Crystal  Symmetry  Theory  Volume [Å³/atom]
LaRhZn  Pnma, #62  r2SCAN  20.5